Simulation summary

GaN [R-3m] by GGA-PBEsol → highest Γ-point phonon frequency of the simulation cell 861.4 cm-1
SnSiGe2 [P-4m2], neutral Si-on-Ge antisite, 32-atom cell by GGA-PBE → theoretical energy gap between occupied and unoccupied states 0.000 eV
rutile tungsten dioxide [P4_2/mnm, tetragonal] by BLYP → theoretical E_gap 0.0 eV
InScY2N4 [R-3m, rhombohedral] by GGA-PBEsol → atomic volume 13 A^3/atom
HfWC [P3m1], (11-20) surface, 7.8 Å film by GGA-PBE → work function 3.5 eV
Cu2ZnPbS4 [I-4] by GGA-PBEsol (remark: doubtful: the average over energy may be far from the value at the Fermi level itself, and can even change the other way) → N(E) within ~0.4 eV of EF 0.345 states/eV per atom
Si2CGe (11-20) [R3m, rhombohedral], 6.8 Å film by LDA → work function 4.6 eV
WGeSi [Cmmm, orthorhombic] by r²SCAN → N(E) within ~0.2 eV of EF 0.123 states/eV per atom
Sn2Cu2AuPd (100) [I4mm, tetragonal], 6.0 Å film by PET-OMAD-S (machine-learned potential) → specific surface energy 1.0 J/m2
SnTiS4, 2D form by GGA-PBE → EA 6.4 eV
WC-type tantalum nitride (11-20), 5.9 Å film by GGA-PBEsol → work function 4.4 eV; vs experiment: TaN (phase not stated): work function = 4.3 eV (film, approximate, gate metal)
gallium dichloride (001) [Pnna, orthorhombic], 14.2 Å film by WC → theoretical direct gap Eg,dir 3.663 eV
InTe, Br substituting for Te in a sheet, 1 in 18 by GGA-PBE → work function 4.0 eV
InCdScO4 (11-20) [R3m, rhombohedral], 8.5 Å film by LDA → theoretical direct gap Eg,dir 1.635 eV
Ta2TiC3 [P-3m1] by GGA-PBE → N(E) within ~0.4 eV of EF 0.324 states/eV per atom
In2Sc3YN6 [C2/m, monoclinic] by MACE-MPA-0 (machine-learned potential) → atomic volume 13 A^3/atom